Calculated properties

Calculations on the etch step CF4(g) → CF3 (on 1 O) + F (on 1 Hf) (CF4 breaking its C-F bond) on adsorbate-free amorphous HfO2 (1.19 nm² surface cell) with r²SCAN+rVV10 (remark: one patch of a glass that a learned potential made) yield an interatomic F-C distance in the activated complex (bond cleaved by the reaction) of 2.04 angstrom and a lower bound on the imaginary frequency of the transition state of 270 1/cm.
With r²SCAN+rVV10, we obtain for the etch step CH3F(g) → CH3 (on 1 O) + F (on 1 Ti) (CH3F breaking its C-F bond) on clean TiO2-terminated (001) surface of tetragonal SrTiO3 (1.21 nm² surface cell) an interatomic F-C distance in the activated complex (bond cleaved by the reaction) of 2.06 angstrom and a lower bound on the imaginary frequency of the transition state of 525 1/cm.
With r²SCAN+rVV10, we obtain for the etch step CH3F(g) → CH3 (on 1 N) + F (on 1 Al) (CH3F breaking its C-F bond) on bare AlN(10-10) (0.93 nm² cell) a fluorine–carbon separation in the transition state for the bond that breaks of 1.98 angstrom and a lower bound on the imaginary frequency of the transition state of 463 1/cm.
With r²SCAN+rVV10, we obtain for the etch step CHF3(g) → CF2 (near the surface, with no covalent bond to it) + F (on 1 Sn) + H (on 1 O) (CHF3 breaking its C-F bond) on clean rutile SnO2(110) surface (1.29 nm² surface cell) (remark: sensitive to the slab's thickness) a fluorine–carbon separation in the transition state for the bond that breaks of 1.97 angstrom and a lower bound on the imaginary frequency of the transition state of 278 1/cm.
With r²SCAN+rVV10, we obtain for the etch step CH3F(g) → CH3 (on 1 Ge) + F (on 1 Ge) (CH3F breaking its C-F bond) on bare Ge(100) with tilted surface dimers in a p(2×2) arrangement (1.28 nm² surface cell) an interatomic F-C distance in the activated complex (bond cleaved by the reaction) of 1.79 angstrom and a lower bound on the imaginary frequency of the transition state of 508 1/cm.
Calculations on the etch step CHF3(g) → CF2 (near the surface, with no covalent bond to it) + F (on 1 Ga) + H (on 1 N) (CHF3 breaking its C-F bond) on (10-10) face of GaN with no preadsorbed species (0.99 nm² surface cell) with r²SCAN+rVV10 yield a fluorine–carbon separation in the transition state for the bond that breaks of 1.73 angstrom and a lower bound on the imaginary frequency of the transition state of 765 1/cm.